V2MnRaK2O8 [P-3m1]
functional: r2SCAN+U shifted to the HSE06 gap
ordinary refractive index at 589 nm: 1.98
n_c(589 nm): 2.00